First-principles data

1. a single Al adatom at an A step (with a square microfacet), with Mn in every second site of its edge, of Al(111): transition-state theory on PBEsol (remark: the same calculation in r2SCAN+rVV10 missed its lab check on barriers; the added element's arrangement is assumed; only a scale, as the barrier is under 3 kT) k$_{hop}$,down per path (T = 25 °C) 2.6e+12 s⁻¹, k$_{hop}$,down per path (T = 100 °C) 2.6e+12 s⁻¹, k$_{hop}$,down per path (T = 250 °C) 2.6e+12 s⁻¹, k$_{hop}$,down per path (T = 400 °C) 2.6e+12 s⁻¹
2. single adatom of Ru at a step of type A (square microfacet) on Ru(0001), its edge row having Bi in every third site: transition-state theory on PBEsol (remark: the same calculation in r2SCAN+rVV10 missed its lab check on barriers; the adatom is metastable, as it's lower once it enters or rearranges the surface; functionals disagree on its spin; the added element's arrangement is assumed) k$_{hop}$,down per path (T = 25 °C) 2e-05 s⁻¹, k$_{hop}$,down per path (T = 100 °C) 0.060 s⁻¹, k$_{hop}$,down per path (T = 250 °C) 550 s⁻¹, k$_{hop}$,down per path (T = 400 °C) 87000 s⁻¹
3. a single Ru adatom at a close-packed step of Ir(100): transition-state theory on RPBE with r2SCAN+rVV10's prefactor (remark: the same calculation in r2SCAN+rVV10 missed its lab check on barriers; functionals disagree on its spin) k$_{hop}$,down per path (T = 25 °C) 2.2e-10 s⁻¹, k$_{hop}$,down per path (T = 100 °C) 6.3e-06 s⁻¹, k$_{hop}$,down per path (T = 250 °C) 0.75 s⁻¹, k$_{hop}$,down per path (T = 400 °C) 490 s⁻¹
4. a single Cu adatom at an A step (with a square microfacet) of Rh(111): transition-state theory on RPBE with PBEsol's prefactor (remark: the same calculation in r2SCAN+rVV10 missed its lab check on barriers) k$_{hop}$,down per path (T = 25 °C) 6e+06 s⁻¹, k$_{hop}$,down per path (T = 100 °C) 7.8e+07 s⁻¹, k$_{hop}$,down per path (T = 250 °C) 1.4e+09 s⁻¹, k$_{hop}$,down per path (T = 400 °C) 7.3e+09 s⁻¹
5. single Al adatom at a type-A step edge (square microfacet) of Pt(111): transition-state theory on RPBE with PBEsol's prefactor (remark: the same calculation in r2SCAN+rVV10 missed its lab check on barriers) k$_{hop}$,down per path (T = 25 °C) 140000 s⁻¹, k$_{hop}$,down per path (T = 100 °C) 4.6e+06 s⁻¹, k$_{hop}$,down per path (T = 250 °C) 2.5e+08 s⁻¹, k$_{hop}$,down per path (T = 400 °C) 2.3e+09 s⁻¹
6. Mo adatom at a close-packed step edge on Mo(110): transition-state theory on RPBE with r2SCAN+rVV10's prefactor (remark: the same calculation in r2SCAN+rVV10 missed its lab check on barriers) k$_{hop}$,down per path (T = 25 °C) 5.7e-13 s⁻¹, k$_{hop}$,down per path (T = 100 °C) 5e-08 s⁻¹, k$_{hop}$,down per path (T = 250 °C) 0.021 s⁻¹, k$_{hop}$,down per path (T = 400 °C) 28 s⁻¹
7. single Cu adatom at an Sb-substituted A-type step of Cu(111), with every second edge atom replaced by Sb: transition-state theory on RPBE with r2SCAN+rVV10's prefactor (remark: the same calculation in r2SCAN+rVV10 missed its lab check on barriers; the adatom is metastable, as it's lower once it enters or rearranges the surface; the added element's arrangement is assumed) k$_{hop}$,down per path (T = 25 °C) 2.4 s⁻¹, k$_{hop}$,down per path (T = 100 °C) 640 s⁻¹, k$_{hop}$,down per path (T = 250 °C) 370000 s⁻¹, k$_{hop}$,down per path (T = 400 °C) 1.2e+07 s⁻¹
8. single Ru adatom at a type-A step edge (square microfacet) of Co(0001): transition-state theory on r2SCAN+rVV10 with RPBE's prefactor (remark: this method missed its lab check on barriers) k$_{hop}$,down per path (T = 25 °C) 5.9e-07 s⁻¹, k$_{hop}$,down per path (T = 100 °C) 0.0031 s⁻¹, k$_{hop}$,down per path (T = 250 °C) 53 s⁻¹, k$_{hop}$,down per path (T = 400 °C) 12000 s⁻¹